Computed values

rhombohedral SrPt₂Al (R-3m, no. 166) was studied in MS-PBEl, where its mean density of states in a window of roughly ±0.2 eV centred on E_F equals 0.376 states/eV per atom and its average v_F equals 6.203 10⁵ m/s.
Within r2SCAN, tetragonal In₂PtAg (P4/mmm, no. 123) is found to have a mean density of states in a window of roughly ±0.2 eV centred on E_F of 0.272 states/eV per atom, a G_Hill of 14.00 GPa, a VRH-averaged elastic modulus E of 40.18 GPa and a Poisson's ratio (Voigt–Reuss–Hill average) of 0.435.
C49 hafnium disilicide (Cmcm, no. 63) was studied in r2SCAN, where its mean density of states in a window of roughly ±0.2 eV centred on E_F equals 0.233 states/eV per atom.
TaPd2Al (P4/mmm) was studied in LDA, where its mean density of states in a window of roughly ±0.2 eV centred on E_F equals 0.606 states/eV per atom and its average v_F equals 5.229 10⁵ m/s.
orthorhombic Sb₃GaN₂As₂ (Cmm2, no. 35) was studied in r2SCAN, where its mean density of states in a window of roughly ±0.2 eV centred on E_F equals 0.253 states/eV per atom.
rhombohedral Nb₂Ru₃Co (R-3m, no. 166) was studied in PBEsol, where its mean density of states in a window of roughly ±0.2 eV centred on E_F equals 1.215 states/eV per atom, its G_Hill equals 107.5 GPa, its VRH-averaged elastic modulus E equals 285.5 GPa, its c11 equals 429.9 GPa, its c12 equals 233.3 GPa and its c13 equals 174.1 GPa.
Within MS0, monoclinic TiMoGeSi₃ (C2, no. 5) is found to have a mean density of states in a window of roughly ±0.2 eV centred on E_F of 0.358 states/eV per atom.
orthorhombic MgPd₅ (Cmmm, no. 65) ((001) biaxial strain, ε_∥ = +2.4%, ε_⊥ = 0) was studied in r2SCAN, where its mean density of states in a window of roughly ±0.2 eV centred on E_F equals 1.025 states/eV per atom, its elastic strain energy equals 16.94 meV/atom and its half-trace of the in-plane stress tensor (compression negative) equals 6.909 GPa.
Within PBEsol, orthorhombic Ti₃Zn₂Ga (Cmmm, no. 65) is found to have a mean density of states in a window of roughly ±0.2 eV centred on E_F of 0.923 states/eV per atom, a G_Hill of 53.80 GPa, a VRH-averaged elastic modulus E of 141.3 GPa, a Poisson's ratio (Voigt–Reuss–Hill average) of 0.313, an aggregate compressional wave velocity V_P of 5.560 km s⁻¹ and an isotropic aggregate V_S of 2.902 km s⁻¹.
Zr₂InN MAX phase ((11-20)-plane biaxial strain: +2%) was studied in r2SCAN, where its mean density of states in a window of roughly ±0.2 eV centred on E_F equals 0.417 states/eV per atom, its elastic strain energy equals 12.09 meV/atom and its half-trace of the in-plane stress tensor (compression negative) equals 5.340 GPa.
trigonal Eu₂O₂Se (P-3m1, no. 164) (-3% strain applied along the [11-20] axis) was studied in PBEsol+U, where its mean density of states in a window of roughly ±0.2 eV centred on E_F equals 0.430 states/eV per atom, its spin polarisation of the electronic states near the Fermi level equals 91.98 % and its maximum spin magnetic moment on a single atom equals 5.948 Bohr magnetons.
Within PBEsol, tetragonal CsKTl₂Pb₂ (P4mm, no. 99) (remark: doubtful) is found to have a mean density of states in a window of roughly ±0.2 eV centred on E_F of 0.337 states/eV per atom.
Within LDA, HfRhNiCu (Pmmm) (+1.6% biaxial strain in the (001) plane) is found to have a mean density of states in a window of roughly ±0.2 eV centred on E_F of 0.273 states/eV per atom, an average v_F of 3.077 10⁵ m/s and a half-trace of the in-plane stress tensor (compression negative) of 4.618 GPa.
Within WC, AgY2ScC (P4/mmm) (on the lattice of MgY2ScC) is found to have a mean density of states in a window of roughly ±0.2 eV centred on E_F of 1.174 states/eV per atom.
Within PBEsol, Ti4TaRh3 (P4/mmm) (on the lattice of Ti4TaCu3) is found to have a mean density of states in a window of roughly ±0.2 eV centred on E_F of 1.105 states/eV per atom.
tetragonal FeCu₂Ga₄ (I4/mmm, no. 139) ((100)-plane biaxial strain: -3%) was studied in r2SCAN, where its mean density of states in a window of roughly ±0.2 eV centred on E_F equals 0.467 states/eV per atom and its half-trace of the in-plane stress tensor (compression negative) equals -8.825 GPa.
tetragonal ZnIn₂ (I4/mcm, no. 140) was studied in vdW-DF-cx, where its mean density of states in a window of roughly ±0.2 eV centred on E_F equals 0.374 states/eV per atom.
Within PBEsol, rhombohedral MgSnCu₃Ag (R3m, no. 160) is found to have a mean density of states in a window of roughly ±0.2 eV centred on E_F of 0.158 states/eV per atom, a G_Hill of 50.46 GPa, a VRH-averaged elastic modulus E of 131.0 GPa, a c11 of 182.1 GPa, a c12 of 73.63 GPa and a c13 of 71.40 GPa.
hcp platinum was studied in optB86b-vdW (remark: doubtful), where its mean density of states in a window of roughly ±0.2 eV centred on E_F equals 1.842 states/eV per atom.
Within SG4, V2WTi (Fm-3m) (at 3 GPa) is found to have a mean density of states in a window of roughly ±0.2 eV centred on E_F of 1.693 states/eV per atom and an average v_F of 3.804 10⁵ m/s.
Within r2SCAN, tetragonal NiCo₂Al₃ (P4/mmm, no. 123) is found to have a mean density of states in a window of roughly ±0.2 eV centred on E_F of 0.573 states/eV per atom.
Within r2SCAN, rhombohedral B₂NAs (R3m, no. 160) is found to have a mean density of states in a window of roughly ±0.2 eV centred on E_F of 0.035 states/eV per atom.
Within r2SCAN, rhombohedral InSnO₂ (R-3m, no. 166) is found to have a mean density of states in a window of roughly ±0.2 eV centred on E_F of 0.113 states/eV per atom, a free-carrier plasma energy averaged over all directions of 5.778 eV, a Drude ħω_p (ab-plane component) of 6.974 eV, a c-axis unscreened plasma energy of 1.701 eV, a directionally averaged resistivity–mean free path product of 19.26 10⁻¹⁶ Ω m² and a resistivity–mean free path product in the basal plane of 13.33 10⁻¹⁶ Ω m².
rhombohedral CrMo₃Ru₂ (R-3m, no. 166) ((11-20) biaxial strain, ε_∥ = +2.4%, ε_⊥ = 0) was studied in r2SCAN+SOC (remark: doubtful), where its mean density of states in a window of roughly ±0.2 eV centred on E_F equals 0.672 states/eV per atom.
tetragonal MnCuZn₆ (P4/mmm, no. 123) ((001)-plane biaxial strain: -1%) was studied in mTASK, where its mean density of states in a window of roughly ±0.2 eV centred on E_F equals 0.232 states/eV per atom, its spin polarisation of the electronic states near the Fermi level equals -26.56 % and its maximum spin magnetic moment on a single atom equals 4.085 Bohr magnetons.
Al5N2P2Sb (R3m) (on the lattice of Ga5N2P2Sb) was studied in N12 (remark: doubtful), where its mean density of states in a window of roughly ±0.2 eV centred on E_F equals 0.212 states/eV per atom.
monoclinic PtPdIn (C2/m, no. 12) (+1.8% [010]/[001] shear strain) was studied in HSE06, where its mean density of states in a window of roughly ±0.2 eV centred on E_F equals 0.240 states/eV per atom, its elastic strain energy equals 1.078 meV/atom and its τ equals 1.179 GPa.
Within r2SCAN, orthorhombic nickel monosilicide (NiSi) (Pmmn, no. 59) is found to have a mean density of states in a window of roughly ±0.2 eV centred on E_F of 0.256 states/eV per atom and an average v_F of 6.130 10⁵ m/s.
Within r2SCAN, NbSi2 (Cmcm) (+1.2% biaxial strain in the (001) plane) is found to have a mean density of states in a window of roughly ±0.2 eV centred on E_F of 0.386 states/eV per atom, an elastic strain energy of 3.854 meV/atom and a half-trace of the in-plane stress tensor (compression negative) of 3.383 GPa.
Within PBEsol, TiIr7 (Fm-3m) is found to have a mean density of states in a window of roughly ±0.2 eV centred on E_F of 0.615 states/eV per atom.
rhombohedral La₂Cu (R-3m, no. 166) was studied in LDA (VWN), where its mean density of states in a window of roughly ±0.2 eV centred on E_F equals 1.457 states/eV per atom and its average v_F equals 2.918 10⁵ m/s.
Within HSEsol+SOC, Ni3Sn (P63/mmc) (+2.4% uniaxial strain along [1-100], other dimensions held) is found to have a mean density of states in a window of roughly ±0.2 eV centred on E_F of 0.324 states/eV per atom, an elastic strain energy of 6.768 meV/atom and a uniaxial stress σ (positive in tension) of 7.160 GPa.